First-principles data

YbAu$_2$Si$_2$ (I4/mmm), (100) surface, film 10.6 angstroms in thickness by SG4 (remark: 4f levels left out) → calculated energy band gap 0.0 eV
Cs$_2$CdAsH (P2$_1$/m) by HSE06 → calculated energy band gap 2.1 eV
Sc$_2$N, (001)-oriented film, slab thickness of about 7 Å by PBEsol → calculated energy band gap 0.0 eV
FrAlPo$_2$ (C2/c), (100) surface, film 11.2 angstroms in thickness by HSE06 → calculated energy band gap 1.9 eV
SnGe2 (C2/m) by r2SCAN → calculated energy band gap 0.0 eV
BaCaF$_2$ (R$\bar{3}$m), (10$\bar{1}$0) surface, film 7.5 angstroms in thickness by HSE06 → calculated energy band gap 0.0 eV
Cs2NbSeCl5 (I4mm) by r2SCAN → calculated energy band gap 1.9 eV
Cs$_2$TeCl$_4$I$_2$ (I4/mmm) by HSE06 → calculated energy band gap 2.5 eV
Co$_2$CuPtNi$_3$ (P$\bar{1}$) by PBEsol+DMFT → calculated energy band gap 0.0 eV
Na$_2$Pb$_2$S$_3$ (C2/m) by HSE06 → calculated energy band gap 1.9 eV
AuAg$_4$ (R$\bar{3}$m), (10$\bar{1}$1) surface, film 7.4 angstroms in thickness by HSE06 → calculated energy band gap 0.0 eV
TaRhNiCu (I$\bar{4}$m2) by HSE06 → calculated energy band gap 0.0 eV
TaNb$_4$CN$_4$ (I4mm), (110) surface, film 4.4 angstroms in thickness by HSE06 → calculated energy band gap 0.0 eV
SrSiAs$_2$O$_8$, (100)-oriented film, ≈12-Å-thick layer, indices in the ordered crystal's lattice basis by optB88-vdW → calculated energy band gap 0.0 eV
Ti$_3$ZnN (P6$_3$/mmc) by HSE06 → calculated energy band gap 0.0 eV
RhPt$_8$Pd$_2$ (C2/m), (001) surface, film 5.9 angstroms in thickness by PBEsol → calculated energy band gap 0.0 eV